First-principles data

amorphous In-Ga-O with In:Ga = 1:5, Ga atom (bonded to 5 O; 2.68 Å from the defect) at interstitial H (charge -1; as a hydroxyl; nearest metals Ga at 2.2 Å, Ga at 2.3 Å, Ga at 2.3 Å, Ga at 2.6 Å and Ga at 2.7 Å) / r2SCAN meta-GGA (remark: not checked against measurements; a learned potential made the glass; metals trap two of the electrons, and in HSE06 such forms are almost never as stable as charge +1; includes a lasting rearrangement of the glass; without the cell's charged background, about 0.2 eV higher per unit of positive charge; with the core hole its sign may differ) / initial-state contribution to the Ga 1s binding energy shift from the average over Ga atoms in the defect-free film -0.36 eV / Ga 1s BE shift (initial state only, same atom, defective minus pristine) -0.14 eV
ordered Hf₀.₅Zr₀.₅O₂ (Pc), H at an interstitial site neighboring W replacing Hf, polar orthorhombic phase, Hf and Zr in alternate (001) planes, charge 0, spin 1/2, about C1 symmetry, nucleus: O with 1 W at 2.05 Å, 1 H at 2.06 Å, 1 Hf at 2.09 Å and 1 Zr at 2.21 Å, 2.05 Å from the atom with the most spin / HSE06 hybrid DFT / smallest-magnitude principal value of the ¹⁷O hyperfine tensor 7.99 MHz / ¹⁷O A-tensor eigenvalue of intermediate magnitude -9.68 MHz / ¹⁷O principal hyperfine coupling constant (largest in magnitude) 10.9 MHz / core spin-polarisation contribution to A_iso(¹⁷O) 2.78 MHz
amorphous Al₂O₃ surface with an F coverage of 7.2 nm⁻², ligand transfer F* + Zn(CH3)2 → CH3* + ZnF(CH3), which hands CH3 to a top Al atom (originally bonded to 2 O and 2 F), 1.11 nm² cell / ωB97M-V//r2SCAN+rVV10 (remark: not checked against measurements; one patch of a glass that a learned potential made; the surface is metastable, as it has a lower form) / binding energy of the reactant on the surface before reaction (negative if bound) -0.63 eV / E_rxn, isolated reactants to isolated products 0.70 eV / ΔE_rxn (separated reactants → adsorbed products, before desorption) -1.02 eV / desorption energy (E_des) of the gas-phase product 1.72 eV
amorphous multicomponent oxide with In, Ga and Zn cations in a mole ratio of 1:3:6, O atom (neighbours Ga at 1.84 Å (which has 4 O), Zn at 1.84 Å (3 O), Ga at 1.87 Å (4 O); 3.2 Å from the defect) at an O vacancy (charge +2; the missing O was bonded to 2 Ga and 1 Zn; nearest metals Ga at 1.8 Å, Zn at 1.9 Å, Ga at 2.7 Å, In at 3.1 Å and Zn at 3.1 Å) / r2SCAN meta-GGA (remark: such values missed their lab check; a learned potential made the glass) / NQCC C_Q for ¹⁷O 5.61 MHz / quadrupolar asymmetry 0.55
Si–O bond cleavage in Si(OH)₃-OAs(OH)₂ (a cluster model of As-doped oxide) by H₂PO₄⁻ in aqueous solution, 3 further explicit waters, etchant at 1 mol/L, associative path / B3LYP-D4/C-PCM (remark: this method missed its lab check) / ΔG(lower → upper point) at T = 25 °C using the barrier-determining pair from ωB97M-V 51.9 kJ mol⁻¹
4H-silicon carbide, Mg replacing Si neighboring C on the Si site, on the quasi-cubic site of Si and the quasi-cubic site of Si, net spin 1 μB at charge -1 and 0 μB at charge -2 / HISS (remark: such values missed their lab check) / vertical emission energy for radiative electron capture at charge state -1 1.30 eV / vertical optical transition energy for electron ionization at q = -2 2.31 eV / vertical emission energy for radiative capture of a hole by the defect in charge state -2 1.37 eV / vertical optical ionization energy, hole to the valence band, initial charge state -1 2.38 eV
V_S + 2H defect close to the a-HfO₂/1L-WS₂ interface, 1.5 Å into the monolayer WS2 from interface 1 / HISS (remark: one site in one model; the passivant doesn't stay bonded at the defect; its depth differs with its charge; the same calculation in HSE06 missed its lab check) / thermodynamic charge transition level ε(+2/+1) relative to the valence band maximum of monolayer WS₂ 1.26 eV / thermodynamic charge transition level ε(+1/0) relative to the valence band maximum of monolayer WS₂ 1.65 eV
product complex of the gas-phase ligand exchange Cu(dmap)2 + Zn(C2H5)2 → Cu(C2H5)(dmap) + Zn(C2H5)(dmap), doublet; dmap: 1-dimethylamino-2-propoxide / ωB97X-D3(BJ) / separation of the zinc and oxygen atoms between which the reaction forms a bond 2.02 Å / Mayer bond index of the Zn-O bond that the reaction creates 0.34
Ge(100)-(2×1) with one SH and one H on each dimer, all SH on the same side of the dimer row, etch step (*Ge)2(*GeH)Ge(SH) + HF(g) + HF(g) → (*Ge)(*GeH)GeF(SH) + *GeH + HF(g) (HF breaking the Ge-Ge back bond, with a second HF as the proton's relay), at a site where one Ge atom starts bonded to S at 2.26, Ge at 2.45, Ge at 2.46, Ge at 2.50 Å, 1.28 nm² cell / RPBE//r2SCAN+rVV10 (remark: not checked against measurements; a better way to the gas may need less) / desorption energy (E_des) of the gas-phase product 0.09 eV
amorphous In₂O₃ (a-In₂O₃), O atom (bonded to 4 In; 2.43 Å from the defect) at an O vacancy holding two H (charge 0; as two H on metals; the missing O was bonded to 4 In; nearest metals In at 2.0 Å, In at 2.2 Å, In at 2.3 Å, In at 2.4 Å and In at 3.3 Å) / r2SCAN meta-GGA (remark: such values missed their lab check; a learned potential made the glass; the sign means little, as η is near 1) / NQCC C_Q for ¹⁷O -1.12 MHz / quadrupolar asymmetry 0.92
zinc-blende SiGe (F-43m), Hg on Si's site, an ordered alloy, charge 0, spin 1, about C3v symmetry, nucleus: Si with 4 Ge at 2.37 to 2.40 Å, 4.78 Å from the atom with the most spin, mean of 3 alike / HSE06 hybrid DFT (remark: the ground state is unsure; the isotropic part lacks core polarization) / Si-29 contact hyperfine constant -2.84 MHz / silicon-29 dipolar hyperfine coupling constant (A∥ − A_iso)/2 -1.18 MHz
polar orthorhombic (Pca21) ZrO2 with Ge on 3.12% of the cation sites and Ce on 3.12% of the cation sites, stress-free, one quasi-random Zr30GeCeO64 cell / r2SCAN+rVV10 / effective coordination of O atoms 3.3 / d_mean(O), bond length 2.135 Å
Hf-doped InGaZnO₄ (R3m, 4% of In sites, 4.9×10²⁰ cm⁻³), crystal with Ga and Zn in separate layers, periodic array of neutral dopants, at the undoped r2SCAN lattice, site symmetry 3m, no spin-orbit coupling / TASK on r2SCAN geometries (remark: not checked against measurements; another form is close in energy, and other methods may prefer it) / ratio of free-electron concentration to dopant concentration 1
2D GeS (monolayer, SnS prototype), at +2% strain along the zigzag axis with the other axis held, in a form that is relaxed from a start with the two planes slid opposite ways, and the metals close together between the chalcogens, on the polar form's lattice / r2SCAN meta-GGA (remark: not checked against measurements) / energy relative to the polar phase 43.21 meV per 4-atom cell
O-vacancy–F complex near the interface of Al-doped HfO₂/SiO₂ on Si(001), 0.5 Å into the amorphous SiO2 from interface 2, the first interface of SiO2 with HfO2 / HISS (remark: one site in one model; one charge is only metastable; the passivant doesn't stay bonded at the defect; the same calculation in HSE06 missed its lab check) / Et − Ev (0/-1), Si -1.00 eV
combined attack of H₃PO₄ and H₃O⁺ on a Si(OSiH₃)₂(OH)-OSiH₃ cluster representing SiO₂ with Si–O bond rupture in aqueous medium, 3 further explicit waters, etchant at 1 mol/L, its parts already together, associative path / PBE0-D3(BJ)/SMD//B3LYP-D4 (remark: this method missed its lab check) / Δ‡G at 25 °C (greatest increase from the reactants or any preceding local minimum) 77.1 kJ mol⁻¹ / common logarithm of the transition-state theory (TST) rate per bond per second with 1 molar pre-associated etchant at 25 °C -0.7
substitutional Cl at the O site in a-InGaZnO with In:Ga:Zn = 2:1:1, at an O site originally bonded to In at 2.02 Å, In at 2.06 Å, In at 2.12 Å / HISS (remark: a learned potential made the glass; not checked against measurements; one site in one model) / Fermi level, counted upwards from the conduction band minimum, at which the ion takes two electrons and parts into a neutral O vacancy and a distant ion (charge +1) 0.09 eV
Zn₂SnO₄ (P₄₁₂₂) with Sb at 3.1×10²¹ cm⁻³ on 25% of Sn sites, periodic array of neutral dopants, at the undoped r2SCAN lattice, no spin-orbit coupling / LAK on r2SCAN geometries (remark: not checked against measurements) / VBM shift upon doping, with host-core alignment -0.090 eV / retained spectral weight at the valence band maximum (VBM) 99 % / Sb character at the top of the valence band 0.2 % / ΔEC on doping (host-core aligned) -0.326 eV / unfolded spectral weight of the conduction band minimum 96 % / Sb contribution to the conduction band minimum 13 %
layered hexagonal polymorph of AlN (kept unbuckled) containing 4.17% silicon in its cation sublattice and 4.17% carbon in its anion sublattice, stress-free, one quasi-random Al46Si2C2N46 cell / r2SCAN+rVV10 / mean qB(Al) 2.53 e / mean qB(Si) 3.09 e / mean qB(N) -2.52 e / mean qB(C) -3.13 e
amorphous In-Ga oxide (In:Ga = 1:2), Ga atom (neighbours O at 1.80, 1.82, 1.90 and 1.99 Å; nearest metal Ga at 2.97 Å; 2.1 Å from the defect) at an O vacancy (charge +2; the missing O was bonded to 1 In and 2 Ga; nearest metals Ga at 2.1 Å, Ga at 2.2 Å, In at 2.9 Å, In at 3.3 Å and Ga at 3.4 Å) / r2SCAN ΔSCF (remark: not checked against measurements; a learned potential made the glass; without the cell's charged background, about 0.2 eV higher per unit of positive charge) / Ga 2p core-level shift (CLS) from the mean Ga binding energy in the pristine film 0.34 eV
gas-phase silylation reaction TaI₅ + Si₂Cl₆ → Ta(SiCl₃)I₄ + SiCl₃I / PW6B95-D3(BJ)//ωB97X-D3(BJ) (remark: not checked against measurements; an atom bridges the metal and another atom in the product) / enthalpy of reaction at 298 K 22.0 kJ mol⁻¹
gas-phase protolysis Co(EtCp)2 + HCOOH → Co(EtCp)(HCOO) + EtCpH, EtCpH: 1-ethylcyclopentadiene / ωB97X-D3(BJ) / r_H–C (new bond in product 2) 1.11 Å / H–C Mayer bond order in the second product (new bond) 0.92
Mo(110)-(2×1) with 0.5 ML of O in threefold hollow sites, surface O atom (bonded to H and 2 Mo; donating an H bond to O; 0.5 Å above the adsorbate-free surface's top heavy atom) beside reacted BuPO3H2 (split into C4H10O3P (on Mo) and H (on O)), coverage 0.55 per nm² / RPBE ΔSCF on r2SCAN+rVV10 geometries (remark: its lab check passed, but had no case like this; other products may be lower) / O 1s BE (vs. EF, one-point calibration to experiment) 531.06 eV
cubic aluminum arsenide (F-43m), in shear on (110) along [1-10], other stresses relaxed / r2SCAN meta-GGA / ΔV/V0 at shear strain γ = 42% -7.0 % / ΔV/V0 at shear strain γ = 45.5% -8.3 % / ΔV/V0 at shear strain γ = 49% -9.7 % / ΔV/V0 at shear strain γ = 52.5% -11.1 %
Cl-terminated Si(100)-(2×1) (one Cl per dimer atom), etch step Cl(g) → Cl (on the site's own Si and its neighbour Si), with the surface's Si-Si (the named bond) parted (the first reaction of Cl• near the Si-Si dimer bond of (*Si)2(*SiCl)SiCl; doped with As; As in place of a subsurface Si, two bonds from the site), 1.18 nm² cell / r2SCAN+rVV10 (remark: for very heavy doping, and the dopant's effect is uncertain by about 0.1 eV) / newly formed Si–Cl bond distance in the product state 2.62 Å
amorphous Al₂O₃ on an amorphous In₃GaZn₂O₈ substrate, O atom (bonded to 1 H at 0.98 Å, 1 Zn at 1.97 Å, 1 Ga at 1.98 Å and 1 In at 2.45 Å; bonded to the added H; 1.6 Å into the amorphous In3GaZn2O8 from the interface) at an In vacancy with added 2 H (charge +1; 1.5 Å into the amorphous In3GaZn2O8 from the interface) in a stack / PBEsol ΔSCF on HSE06 geometries (remark: atoms' shifts narrowly missed their lab check; one small model of the interface; includes a wider rearrangement of the stack) / core-level shift (CLS) of O 1s from its mean binding energy inside the pristine (defect-free) amorphous In₃GaZn₂O₈ 1.69 eV / initial-state part of ΔEB(O 1s) w.r.t. the mean EB of interior sites in amorphous In₃GaZn₂O₈ with the defect absent 0.78 eV / O 1s binding energy shift arising from final-state effects, relative to the average line inside the amorphous In₃GaZn₂O₈ in the absence of the defect 0.91 eV
monoclinic hafnium dioxide, W at an interstitial site, net spin 1 μB at charge +5 and 0 μB at charge +4 / r2SCAN meta-GGA (remark: the spin is unsure; an unsure charge correction; the host also self-traps holes; such barriers missed their lab check, and real ones can be far lower) / hole capture barrier Eb (classical, CCD, initial charge state q = +4) 0.07 eV / Marcus hole-capture barrier, q = +4 0.06 eV
Si–O bond cleavage in SiF₃-OSiH₃ (a cluster model of SiO₂) by OH⁻ in aqueous solution, no further explicit waters, etchant at 1 mol/L, associative path / ωB97M-V/SMD//B3LYP-D4 (remark: this method missed its lab check; the change with temperature is unreliable; with so few waters the barrier may be far off) / Δ‡G at 80 °C (greatest increase from the reactants or any preceding local minimum) 92.8 kJ mol⁻¹ / log10 k (Eyring, per bond, k in s⁻¹, 80 °C, 1 M etchant) -0.9
(110)-oriented tungsten with 10.6 × 10¹⁴ chlorine atoms/cm² added to its bare surface, recoil ejection of WCl from the surface, kick along the outward normal to the group WCl as a whole, which has 10 W-W bonds to the surface and whose W lies 2.38 Å below the highest atom, 0.85 nm² cell at 0 K, one trajectory after a recoil of 10.86 eV / r2SCAN molecular dynamics / upward displacement of the WCl after 16.95 fs 0.510 Å / upward displacement of the WCl after 35.48 fs 1.04 Å / upward displacement of the WCl after 55.93 fs 1.56 Å / upward displacement of the WCl after 77.99 fs 2.03 Å / upward displacement of the WCl after 106 fs 2.52 Å / upward displacement of the WCl after 141.72 fs 3.03 Å
amorphous In-Ga-Zn oxide (In:Ga:Zn = 2:1:2), O atom (neighbours Ga at 1.89 Å (which has 4 O), In at 2.09 Å (6 O), In at 2.25 Å (6 O); 2.84 Å from the defect) at an O vacancy holding one H (charge -1; as H on metal; the missing O was bonded to 3 In and 1 Zn; nearest metals In at 1.8 Å, In at 2.2 Å, Zn at 2.2 Å, In at 2.3 Å and Zn at 3.7 Å) / r2SCAN ΔSCF (remark: not checked against measurements; a learned potential made the glass; it may ionize in a larger cell; metals trap two of the electrons, and in HSE06 such forms are almost never as stable as charge +1; without the cell's charged background, about 0.2 eV higher per unit of positive charge) / O 1s core-level shift (CLS) from the mean O binding energy in the pristine film -0.48 eV
Si-N bond-breaking reaction in wet etching of silicon nitride by aqueous H₃PO₄ plus H₃O⁺ (cluster model Si(NH₂)(OH)₂-NHSiH₃), 3 further explicit waters, etchant at 1 mol/L, its parts already together, associative path / r2SCAN-D4/SMD//B3LYP-D4 (remark: this method missed its lab check; probably overstates the barrier, as another protonated group would leave first; ωB97M-V's Si-N barriers are far below those from measured etch rates) / Δ‡G at 25 °C (greatest increase from the reactants or any preceding local minimum) 22.4 kJ mol⁻¹ / common logarithm of the transition-state theory (TST) rate per bond per second with 1 molar pre-associated etchant at 25 °C 8.9
amorphous Ga-Zn-O with Ga:Zn = 5:1, O atom (bonded to 3 Ga; 2.50 Å from the defect) at interstitial H (charge -1; as H on metal; nearest metals Ga at 1.6 Å, Ga at 2.3 Å, Ga at 2.6 Å, Ga at 3.0 Å and Ga at 3.2 Å) / HSE06 on r2SCAN geometries (remark: such values missed their lab check; a learned potential made the glass; usually not the lowest form at this charge) / NQCC C_Q for ¹⁷O 6.23 MHz